{"compound": "stepwise complex formation [ZnCl3(H2O)]⁻ + Cl⁻ ⇌ [ZnCl4]²⁻ + H2O in water", "method": "ωB97M-V/SMD//B3LYP-D4 with 12 explicit outer waters plus a DLPNO-CCSD(T) correction found without them", "remark": "the same calculation in ωB97M-V/SMD missed its lab check; the method's mean absolute error on like measurements is 2.3 log units", "log10 of the binding constant at 25 °C": -1.3}
{"compound": "β-Si3N4", "system": "As_N center, site N 6h, q=+2, As off-site (interstitial + vacancy type), no ph-e scattering, N_def = 1e20 cm^-3", "method": "HSE06 (partly with r²SCAN force constants) + T-matrix and Boltzmann transport", "remark": "the same calculation in r2SCAN missed its lab check on dopants that give free carriers; the defect's scattering is probably a little low; this method makes the pure crystal's conductivity far too high", "mean phonon-defect scattering rate from the force-constant change alone (2 THz) [ns⁻¹]": 3.4, "mean phonon-defect scattering rate from the force-constant change alone (3 THz) [ns⁻¹]": 43, "mean phonon-defect scattering rate from the force-constant change alone (4 THz) [ns⁻¹]": 170, "mean phonon-defect scattering rate from the force-constant change alone (6 THz) [ns⁻¹]": 190, "mean phonon-defect scattering rate from the force-constant change alone (8 THz) [ns⁻¹]": 170, "mean phonon-defect scattering rate from the force-constant change alone (12 THz) [ns⁻¹]": 200}
{"compound": "Si(OSiH3)3–CH3 + H3PO4 (aqueous Si–C cleavage, low-k organosilicate cluster model)", "system": "adduct-free direct pathway, 1 M etchant, 3 added explicit waters", "method": "ωB97M-V/C-PCM//B3LYP-D4", "remark": "this method missed its lab check", "Gibbs energy barrier at 25 °C (largest rise from the reactants or any minimum reached first) [kJ/mol]": 193.4, "log10 of the Eyring rate per bond in s⁻¹ (25 °C, 1 mol/L of etchant)": -21.1}
{"compound": "fcc Ir", "space_group": "Fm-3m", "system": "interstitial N, in the lowest form on its migration path", "method": "DFT-PBEsol", "remark": "this method missed its lab check", "relaxation volume [Å³]": 10.2}
{"compound": "ZrCl4* on bixbyite Y2O3(111) fluorinated with 3.1 bridging F per nm²", "system": "coverage 0.52 per nm², reacted: split into ZrCl3 (on O and Y) and Cl (on Y), 1 Zr-Cl bond opened", "method": "ωB97M-V//r²SCAN+rVV10", "remark": "not checked against measurements; other products may be lower", "reactive adsorption energy from the gas (negative if exothermic) [eV]": -3.89}
{"compound": "wurtzite GaN", "space_group": "P63mc", "system": "Pd migration by the interstitial mechanism, path: the lowest for long-range travel within one plane, charge +2", "method": "DFT-PBEsol", "remark": "a change of spin could lower the barrier; a rival form or path lies close; the supercell may bias an open shell's anisotropy; not checked against measurements", "slope of the migration barrier with tensile biaxial strain in the (001) plane [meV/%]": -6, "slope of the migration barrier with tensile strain under uniaxial stress along [100] (minimum over orientations) [meV/%]": -13, "slope of the migration barrier with tensile strain under uniaxial stress along [100] (maximum over orientations) [meV/%]": 19}
{"compound": "O vacancy in the vicinity of the a-In2O3/a-HfO2 interface", "system": "z = 2.0 Å into amorphous HfO2, with z = 0 at interface 1", "method": "DFT-HSE06", "remark": "one site in one model; shallow levels aren't counted; a lower structure may be missing", "stable charge across the gap of amorphous In2O3 [e]": 2}
{"compound": "melt-quenched amorphous InGaZnO4 (quench rate 3 K/ps)", "system": "Ga atom (bonded to 4 O; 3.10 Å from the defect) at an O vacancy (charge +2; the missing O was bonded to 1 In, 1 Ga and 2 Zn; nearest metals Zn at 2.1 Å, Zn at 2.3 Å, In at 2.5 Å, Zn at 3.0 Å and Ga at 3.1 Å)", "method": "DFT-r2SCAN", "remark": "such values missed their lab check; a learned potential made the glass; includes a lasting rearrangement of the glass", "quadrupole coupling C_Q of ⁷¹Ga [MHz]": -21.3, "field-gradient asymmetry η": 0.58}